DFT results

Formula  Symmetry  System  Functional  Remark  Energy of substitution [eV]
Ti₂Co₃Si (titanium cobalt silicide)  P6₃/mmc  Zr_Ti, on 1 of 12 sublattice sites  r2SCAN+rVV10  doubtful: it includes the strain energy of another functional's geometry  0.13
AgInSe₂ (silver indium selenide)  R3̄m  Te_Se, on 1 of 26 sublattice sites  r2SCAN  doubtful: it includes the strain energy of another functional's geometry  0.52
stannite HgCu₂GeS₄  -  Pt_Cu, on 1 of 8 sublattice sites  PET-OMat-S (machine-learned potential)  -  1.43
YInO₃ (yttrium indium oxide)  P6₃cm  Ni_In, on 1 of 6 sublattice sites  r2SCAN  doubtful  2.87
TlTe (thallium telluride)  C2/c  Si_Tl, on 1 of 16 sublattice sites  r2SCAN  -  1.30
Fe₂MnSnN (iron manganese tin nitride)  P4/mmm  Co_Fe, on 1 of 12 sublattice sites  PET-OMat-S (machine-learned potential)  -  -0.03
V2Ru3Fe3  R3m  W substituting for V (14-fold site), 1 in 8  optPBE-vdW  doubtful: it includes the strain energy of another functional's geometry  0.66
BaZn₆Si₂ (barium zinc silicide)  P4/mmm  Cd_Zn (12-fold site), on 1 of 24 sublattice sites  MACE-MPA-0 (machine-learned potential)  doubtful: it relaxed to a cell whose proportions differ from the given one's by over 8%  0.05
ScAlN2  C2/m  Ge substituting for Al (site 3 of 3), 1 in 8  vdW-DF2  doubtful: it includes the strain energy of another functional's geometry  4.86
CoGaSn intermetallic  F4̄3m  Zn_Ga, on 1 of 8 sublattice sites  r2SCAN  -  0.34
Li₄OsH₆ (lithium osmium hydride)  R3̄c  Ir_Os, on 1 of 4 sublattice sites  PBEsol  -  0.23
Ir₅Rh intermetallic  Amm2  Ag_Rh, on 1 of 6 sublattice sites  r2SCAN  -  1.39
SnGe₄SiN₈  I4̄  In_Ge, on 1 of 8 sublattice sites  SevenNet-l3i5 (machine-learned potential)  -  1.88
Sn₂Si₃C₂Ge₃  C2  In_Sn, on 1 of 6 sublattice sites  BLYP  doubtful: it includes the strain energy of another functional's geometry  0.13
Hf₃Zr₂Ge₃ (hafnium zirconium germanide)  P6₃/mcm  As_Ge, on 1 of 12 sublattice sites  r2SCAN  -  -0.50
kagome metal V₃KSb₅  -  As_Sb (3-fold site), on 1 of 15 sublattice sites  PET-OMAD-S (machine-learned potential)  -  -0.24
NbW₅Mo₂ intermetallic  I4/mmm  Sc_Nb, on 1 of 4 sublattice sites  PET-MAD-S 1.6 (machine-learned potential)  -  0.49
Zn₄SSeTe₂  R3m  Hg_Zn (next to 3 S and 1 Te), on 1 of 16 sublattice sites  PET-OMat-S (machine-learned potential)  -  0.83
MgC₂ (magnesium carbide)  P4₂/mnm  Mo_Mg, on 1 of 16 sublattice sites  LDA  doubtful: it includes the strain energy of another functional's geometry  1.87
Mg₂RuGa₃ intermetallic  R3̄m  Al_Ga, on 1 of 12 sublattice sites  PBEsol  -  -0.04
Ti₃Ta₄NbC₄ (titanium tantalum niobium carbide)  P3m1  Hf_Nb, on 1 of 4 sublattice sites  PBEsol  -  -0.02
breyite (CaSiO₃)  -  S_O (site 1 of 9), on 1 of 36 sublattice sites  SevenNet-l3i5 (machine-learned potential)  -  3.95
Zr₄Bi₃ intermetallic  I4̄3d  Sn_Bi, on 1 of 12 sublattice sites  r2SCAN  -  -0.39
Ba₄GeTeI₂  P2/m  Sb_Ge, on 1 of 4 sublattice sites  r2SCAN+D3(BJ)+SOC  doubtful: it includes the strain energy of another functional's geometry  -1.68
6R-TaSe2  R3m  Cr substituting for Ta (site 1 of 2), 1 in 8  MACE-MPA-0 (machine-learned potential)  doubtful: it includes the strain energy of another functional's geometry  0.80
Pd₃In intermetallic  Pm3̄m  Re_Pd, on 1 of 24 sublattice sites  MACE-MPA-0 (machine-learned potential)  -  1.97
HfZrV₄ intermetallic  F4̄3m  Na_Hf, on 1 of 4 sublattice sites  vdW-DF3-opt2  -  2.63
NbTi₃C₂N₂  R3m  P_C (next to 6 Ti), on 1 of 8 sublattice sites  PBEsol  -  1.24
Nb2Tl5S4Cl9  Immm  Si substituting for Tl (6-fold site), 1 in 10  HSE06  doubtful: it includes the strain energy of another functional's geometry  3.45
Nb3Au  P4/mmm  Ag substituting for Au, 1 in 8  HSE06  doubtful: it includes the strain energy of another functional's geometry  0.99
Sc₅Si₂Te  Fmmm  I_Te, on 1 of 4 sublattice sites  HSE06  -  1.69
MgY2Te4  I41/amd  Se substituting for Te, 1 in 16  HSE06  doubtful: it includes the strain energy of another functional's geometry  -0.70